rev-vdW-DF2 gives the reaction Rh(EtCp)(chd)* → Rh(EtCp)* + chd* on Rh(211) precovered with 7.9 NH per nm² (1.78 nm² cell, chd: 1,3-cyclohexadiene) a d(Rh–C) at the transition state for the bond being cleaved of 2.59 angstrom, a transition-state imaginary-mode wavenumber with immobile slab atoms, sign dropped of 180 1/cm, a q_ads(TS), net Bader charge of -0.39 e and a ZPVE correction to the forward barrier height of -0.18 eV.